Simulation summary

According to r²SCAN+rVV10, Pt_4 adsorbed on pristine rutile TiO₂(110) (unreacted adsorbed state) (remark: this method missed its lab check; depends on the slab's thickness) has an energy of the heaped or upright form relative to the flat-lying form of -0.01 eV. According to RPBE//r²SCAN+rVV10, the reaction SbH3(g) → SbH2* + H* (dissociative adsorption; SbH2 goes to the Ga atom and H to the As atom) at two bonded surface atoms (bare Ga and bare As) on clean GaAs(110) (1.35 nm² cell) (remark: r2SCAN+rVV10 missed its lab check on barriers) has an Ea from the adsorbed state of 0.91 eV, a TS energy vs. separated reactants of 0.88 eV and a reverse activation energy of 0.64 eV. At the rev-vdW-DF2 level, Rh(acac)(cod) adsorbed on Rh(211) precovered with 7.9 O per nm² (1.78 nm² cell, acac: acetylacetonate, cod: 1,5-cyclooctadiene) (remark: the surface itself rearranges) shows a net QTAIM charge on the adsorbate of 0.43 e, a work function shift upon adsorption of -1.08 eV and a maximum harmonic vibrational wavenumber of the adsorbate of 3070 cm⁻¹. According to RPBE//rev-vdW-DF2, *CH₃CH(CH₃)OH → *CH₃C(CH₃)OH + *H on Mo(110) predosed with bromine to 5.3 atoms nm⁻² (in-plane cell area 1.12 nm²) (remark: the layer rearranges into a higher form than its reference, and a lower one may exist) has an apparent activation barrier, referenced to the gas-phase reactant of 1.99 eV and a transition-state destabilisation relative to the clean surface, both energies referenced to the gas (positive = less stable) of 1.02 eV. At the RPBE level, interstitial F at the metastable form of the Σ5 (310)[001] symmetric tilt grain boundary in θ-CuAl2 (solute concentration at the boundary of 1 atom/0.91 nm²) (remark: not checked against measurements) shows a ΔW_sep per solute atom (Rice-Wang), solute at the most stable site of either fracture surface, negative for embrittlement of -0.93 eV. At the LAK on r²SCAN geometries level, a Ga atom (neighbours O at 1.79, 1.83, 1.87 and 1.89 Å; nearest metal Ga at 3.05 Å; 4.66 Å from the defect) at an O vacancy holding one H (charge 0; as H on metal; the missing O was bonded to 3 Ga; nearest metals Ga at 1.6 Å, Ga at 1.7 Å, Ga at 2.3 Å, Ga at 3.3 Å and Ga at 3.4 Å) in amorphous ternary oxide containing gallium and zinc in a mole ratio of 5 to 1 (remark: not checked against measurements; a learned potential made the glass; the isotropic part lacks core polarization; this form is never the stable one in HSE06) shows a Ga-69 isotropic HFCC of 44.9 MHz, a ⁶⁹Ga hyperfine tensor eigenvalue closest to zero of 42.8 MHz, an intermediate-magnitude principal component of the gallium-69 hyperfine interaction of 43.0 MHz and a ⁶⁹Ga hyperfine coupling Azz (largest-magnitude principal value) of 49.0 MHz. At the harmonic transition-state theory on optB88-vdW//rev-vdW-DF2 level, the reaction Ir(cod)(Cp)* → Ir(cyclo[CCHCHCHCH])(cod)* + H* on Ir(211) precovered with 7.7 CO per nm² (1.82 nm² cell, cod: 1,5-cyclooctadiene) (remark: the same calculation in rev-vdW-DF2 missed its lab check on clean surfaces' barriers; the saddle has no imaginary mode on a rigid slab; the barrier may be too low, as DFT didn't follow the whole path; may be too fast, as any rise to the separated fragments isn't counted) shows a 200 °C forward rate constant, log10(k/s⁻¹) of 4.5, a 300 °C forward rate constant, log10(k/s⁻¹) of 5.9 and a 400 °C forward rate constant, log10(k/s⁻¹) of 6.9. At the ωB97X-D3(BJ) level, the transition state of the gas-phase abstraction Mo((CH3)3CN)2(N(CH3)2)2 + OH → Mo(CH3C(CH2)(CH3)N)((CH3)3CN)(N(CH3)2)2 + H2O (on the S = 1/2 spin surface) shows a r(C–H) for the bond being broken of 1.23 Å, a Mayer bond order (MBO) of the C–H bond being broken of 0.66, a bond-forming O···H distance of 1.29 Å and a MBO of the forming O–H bond of 0.41. At the HSE level, a Si dangling bond (backed by two O and one Si) with Sb in place of the Si near the interface of SiO2 on Si(001) (model 2) (distance from interface 1 into the amorphous SiO₂: 0.9 Å) (remark: one site in one model) shows a total spin moment in charge state 0 of 0.00 Bohr magnetons, a shortest interatomic distance from the Sb atom to a bonded neighbour, O, charge state 0 of 1.966 Å and an IAO charge of the Sb atom, charge state 0 of 1.13 e. At the LAK on r²SCAN geometries level, a Zn atom (bonded to 4 O; 3.73 Å from the defect) at an O vacancy with one H 3.9 Å away (charge -1; as H on metal; the missing O was bonded to 2 In and 1 Zn; the metals nearest to the vacant site are Ga at 1.1 Å, Zn at 1.8 Å, Zn at 2.0 Å, In at 3.3 Å and Zn at 3.4 Å) in amorphous indium gallium zinc oxide with an atomic ratio of In:Ga:Zn = 3:1:1 (remark: such values missed their lab check; a learned potential made the glass; it may ionize in a larger cell; metals trap two of the electrons, and in HSE06 such forms are almost never as stable as charge +1) shows a QCC C_Q for Zn-67 of -17.6 MHz. At the HSE level, an O vacancy with added H and F near the interface of SiO2 on the polar faces of 4H-SiC (0.9 Å into the amorphous SiO2 from interface 1, the Si face, (0001), of 4H-SiC against SiO2) (remark: one site in one model; its depth differs with its charge) shows a total spin moment in charge state 0 of 0.00 Bohr magnetons. At the HSE level, N on O's site next to a vacancy of In in InGaZnO4 (space group P2/m) (Ga and Zn ordered in rows, charge -1, spin 1/2, on the In site with 6 O at a mean 2.19 Å and the O site with 1 Ga and 3 In at a mean 2.15 Å, about C1 symmetry, nucleus: N with 1 O at 1.35 Å, 1 Ga at 2.00 Å and 1 In at 2.23 Å, part of the defect and with the most spin) (remark: this charge is never the stable one) shows a nitrogen-14 hyperfine interaction tensor eigenvalue closest to zero of -1.46 MHz, a ¹⁴N principal hyperfine coupling constant (middle by magnitude) of 1.85 MHz, a largest-magnitude principal component of the nitrogen-14 hyperfine interaction of 108 MHz and a core spin-polarisation contribution to the ¹⁴N Fermi contact term of -36.3 MHz. According to r²SCAN+rVV10 with HSE06 band edges, interstitial Ta in As2Se3 (space group C2/m) (remark: a lower state may be missing; the guest may have taken a host atom's site; a charge may not be stable; a further charge may be stable; this method missed its lab check) has a highest stable defect charge state of 5 e. According to r²SCAN+rVV10, a surface O atom (bonded to 2 Ta, and to Ti of the adsorbate; 3.2 Å below the adsorbate-free surface's top heavy atom) beside the adsorbed product of the step O-H* + O-Ti(NMe2)3* → (O)2Ti(NMe2)2* + HNMe2 (earlier: Ti(NMe2)4 binds at O-H and loses NMe2 as HNMe2) on amorphous Ta₂O₅ bearing 4.7 OH groups per square nanometer (adsorbed at an areal density of 0.79/nm²) (remark: one small patch, and a learned potential made the glass; the surface is metastable, as it has a lower form; the product may have lower forms) has a minimum O–Ta bond length of 1.88 Å, a longest O–Ta bond length of 2.12 Å and an O(surface)-Ti(adsorbate) bond distance of 2.30 Å. According to TASK on r²SCAN geometries, Si-doped GaAlAs₂ (P-4m2, 1.4×10²¹ cm⁻³, 6.25% of As sites substituted) (long-range-ordered alloy, regularly spaced neutral dopants, constrained to the pristine r2SCAN cell, no SO coupling) (remark: not checked against measurements) has a Fermi level position below the valence band maximum of 0.236 eV and a conduction band edge energy measured from the Fermi level of 2.126 eV. At the r²SCAN+rVV10 level, the band of the rock of CH3 bonded to Si (mixed with the twist of SiH2 bonded to C and Ge; the higher in wavenumber of 2 such; one mode per cell) at the reacting site after the step SiH3CH3(g) → SiH2CH3* + H* (at neighbouring atoms of two dimers in one row (bare Si and bare Ge)) on clean Si(001)-2×1 (2.4 nm² cell) (remark: not checked against measurements; the product may have lower forms) shows an out-of-plane IR intensity per cell of 0.0 km/mol.